Computed values

Q: What does r2SCAN with HSE06 band edges give for Ru2P on top of AlN(0001) (remark: this method failed its lab check)?
A: The Schottky barrier to the conduction band is 2.27 eV and the Schottky barrier to the valence band is 3.34 eV.